DFT results

4H-SiC (P63mc), Hf on Si's site, 4H polytype, quasi-cubic (k) Si site, neutral by DFT (PBEsol) (remark: from a small supercell, whose images affect the defect strongly) → on-site IFC of Hf (softest axis) 23.8 eV/Å², middle eigenvalue of the on-site force-constant matrix of Hf 28.7 eV/Å², Hf self-force constant along the stiffest principal axis 28.7 eV/Å²